HSE run on interstitial O near the interface of HfO₂/SiO₂ on Si(001), 0.1 Å into the amorphous SiO2 from interface 2, the first interface of SiO2 with HfO2, bonded to 1 Hf + 1 O + 1 Si at charge 0, bonded to 1 Hf + 1 Si at charge -2 (remark: one site in one model; the defect moves or rebonds away from this site; its depth differs with its charge) finished: total spin magnetisation in charge state -2 = 0.00 Bohr magnetons, nearest-neighbor distance of the O atom, to Si, charge state -2 = 1.594 angstrom, Q(O) from IAO analysis, charge state -2 = -0.84 e
DD-r2SCAN run on corundum (aluminum(III) oxide), aluminum-site tin, total magnetic moment 0 μB for q = +1 and 1 μB for q = 0 (remark: one charge is never the lowest (negative U)) finished: generalised configuration coordinate offset ΔQ between the +1 and 0 charge states = 2.54 amu^½ Å, maximum displacement of any atom between the q = +1 and q = 0 geometries = 0.20 angstrom
r2SCAN on HSE06 geometries run on zinc-blende SiGe, tin–vacancy defect pair (Sn_Ge–Vac_Si), an ordered alloy, charge -1, spin 1/2, about Cs symmetry, nucleus: Ge with 3 Si at 2.39 to 2.45 Å and 1 Sn at 3.02 Å, with the most spin, mean of 2 alike (remark: sensitive to the k-mesh; the isotropic part lacks core polarization) finished: ⁷³Ge Fermi contact hyperfine interaction = -78.9 MHz, uniaxial part (A∥ − A_iso)/2 of the Ge-73 hyperfine tensor = -8.62 MHz
r2SCAN+rVV10 run on a free-standing (111) film of 6 cation layers cut from monoclinic (P21/c) HfO2, bare, doped with 2 Gd for Hf and 1 O vacancy per 49 Å² cell, dopants in the outermost cation layer (remark: not checked against measurements) finished: mean bond-vector displacement upon doping in cation plane 1 from the face nearest the dopants = 0.44 angstrom, mean bond-vector displacement upon doping in cation plane 2 from the face nearest the dopants = 0.18 angstrom, mean bond-vector displacement upon doping in cation plane 3 from the face nearest the dopants = 0.04 angstrom, mean bond-vector displacement upon doping in cation plane 4 from the face nearest the dopants = 0.01 angstrom, mean bond-vector displacement upon doping in cation plane 5 from the face nearest the dopants = 0.01 angstrom, mean bond-vector displacement upon doping in cation plane 6 from the face nearest the dopants = 0.01 angstrom
rev-vdW-DF2//r2SCAN+rVV10 run on α-cristobalite SiO₂(101) with 4.9 OCH₃ per nm² and adsorbed CF₂, undissociated, 0.61 molecules/nm² (remark: not checked against measurements; distant slab atoms move, so it may depend on the cell's size; at best metastable, as a reacted form is lower in r2SCAN+rVV10) finished: E_ads (negative for stable adsorption) = -0.16 eV
r2SCAN+rVV10 run on clean GaAs(110) surface, etch step *GaF + HF(g) → *GaF-F + H (on 1 As) (HF splitting its H-F bond; once the site has reacted with 1 HF), 1.35 nm² slab model (remark: not checked against measurements; other bonds change too; the product isn't quite the equation's) finished: ΔE_rxn from isolated reactants to product = -0.67 eV
r2SCAN with half a core hole run on amorphous oxide with a metal composition of In:Ga:Zn = 3:1:1, O atom (neighbours In at 2.08 Å (which has 4 O), In at 2.26 Å (4 O), In at 2.26 Å (6 O); 2.29 Å from the defect) at an O vacancy (charge 0; the missing O was bonded to 4 In; nearest metals In at 1.8 Å, In at 1.9 Å, In at 2.3 Å, In at 2.8 Å and Zn at 3.8 Å), broadening of 1 eV, energy axis shifted so the ZnO peak matches experiment (remark: not checked against measurements; a learned potential made the glass; the structure isn't a minimum in HSE06; includes a lasting rearrangement of the glass) finished: σ_peak (O K-edge absorption, 1st of 3 peaks) = 0.74 Mb, O K-edge XAS intensity at the top of peak 2 of 3 (as a cross section) = 0.93 Mb, O K-edge XANES peak cross-section (peak 3 of 3) = 0.78 Mb
optB88-vdW//rev-vdW-DF2 run on reaction Ti(N(CH3)2)4(g) + 9/4 [AlH(CH3)2]2(g) → Al3Ti(s) + 3/2 Al(CH3)3(g) + 4 CH3NCH2(g) + 2 H2(g) + 9/2 CH4(g) (remark: this method missed its lab check, putting depositions too far uphill) finished: electronic energy change of the reaction, ΔE = 4.14 eV, reaction free energy ΔG(T = 200 °C, pi = 1 bar for each gas) = -1.65 eV, reaction free energy ΔG(T = 300 °C, pi = 1 bar for each gas) = -2.76 eV, reaction free energy ΔG(T = 400 °C, pi = 1 bar for each gas) = -3.86 eV